First-principles data

With r2SCAN, we obtain for Mg7V8O15 (Immm) a compression modulus of 180 GPa.
With r2SCAN+rVV10, we obtain for orthorhombic Al$_4$As$_2$S$_3$ (Cmc2$_1$) a compression modulus of 46 GPa.
With r2SCAN, we obtain for tetragonal Sc$_4$Se$_5$ (I4/m) a compression modulus of 71 GPa.
With r2SCAN, we obtain for Li2Al2TiSi3O12 (P21) a compression modulus of 76 GPa.
With PBEsol, we obtain for cubic Hf$_6$Sn$_2$C (Fm$\bar{3}$m) a compression modulus of 138 GPa.
Calculations on Li2Fe3Ni18B6 (R-3m) with r2SCAN yield a compression modulus of 206 GPa.
With r2SCAN, we obtain for Pt5Al3 (Cmmm) a compression modulus of 223 GPa.
Calculations on tetragonal CdBeTe$_2$ (P$\bar{4}$2c) with r2SCAN+rVV10 yield a compression modulus of 51 GPa.
Calculations on orthorhombic Ba$_4$Cu$_5$Ag (Amm2) with r2SCAN yield a compression modulus of 17 GPa.
With r2SCAN+U, we obtain for triclinic Ca$_3$CeAgV$_3$O$_{13}$ (P$\bar{1}$) a compression modulus of 85 GPa.
Calculations on Cd4Te3S (Pmm2) with r2SCAN+rVV10 yield a compression modulus of 46 GPa.
Calculations on rhombohedral Sn$_3$WO$_6$ (R$\bar{3}$m) with r2SCAN yield a compression modulus of 17 GPa.